r2SCAN predicts that a Zn atom (bonded to 4 O; 3.23 Å from the defect) at interstitial H (charge +1; as a hydroxyl; nearest metals Zn at 2.5 Å, Zn at 2.5 Å, In at 2.6 Å, Zn at 2.7 Å and Ga at 3.1 Å) in non-crystalline InGaZnO4 (remark: not checked against measurements; a learned potential made the glass; includes a lasting rearrangement of the glass; without the cell's charged background, about 0.2 eV higher per unit of positive charge; with the core hole its sign may differ) has an initial-state Zn 1s core-level binding energy shift relative to the Zn average in the defect-free film of -0.08 eV and a ΔEB(Zn 1s, initial state) with respect to the same site in the defect-free cell of -0.09 eV.

HSE06 predicts that a substitutional copper impurity (Cu_Si) in c-Si (in its lowest form at each charge) (remark: the spin is unsure; it may have changed its form) has an ε(+1/0) − E_VBM for the lowest-energy orientation under [110] uniaxial stress at +1% strain of 0.100 eV.